Within transition-state theory on rev-vdW-DF2//r2SCAN+rVV10, the reaction Hf(MeCp)2Me(OMe) → Hf(MeCp)2(OMe)* + Me* (opening one of the surface's Si-O bonds; Hf(MeCp)2Me(OMe) = methoxo(methyl)bis(methylcyclopentadienyl)hafnium) on a-SiO2 (4.1 Si-CH3/nm²) (1.45 nm² cell, gas at 10 Pa) (remark: this method missed its lab check on sticking probabilities; a lower path may exist; may include the release of crowding strain; one patch of a glass that a learned potential made; the slab may have a lower form) is found to have a log10 of the site-normalised net rate (s⁻¹) at 150 °C, parallel reactions not considered of -21.8, a log10 of the site-normalised net rate (s⁻¹) at 250 °C, parallel reactions not considered of -18.4, a log10 of the site-normalised net rate (s⁻¹) at 350 °C, parallel reactions not considered of -16.1 and a log10 of the site-normalised net rate (s⁻¹) at 450 °C, parallel reactions not considered of -14.4.